Computed values

DFT-PBEsol run on InSn₃Bi (space group P2₁/m) finished: density of electronic states g(E) within roughly 0.2 eV on either side of the Fermi level = 0.522 states/eV per atom, Hill-averaged shear modulus GH = 10.87 GPa, Young's modulus (Voigt–Reuss–Hill average) = 30.26 GPa, Poisson's ratio (Hill) = 0.391, polycrystalline longitudinal elastic wave velocity vl = 2.709 km s⁻¹, transverse sound velocity vt of the polycrystalline aggregate = 1.144 km s⁻¹
WC run on CoCuInBi(110) surface (space group Pmc2₁), film thickness 12.9 Å finished: density of electronic states g(E) within roughly 0.2 eV on either side of the Fermi level = 0.825 states/eV per atom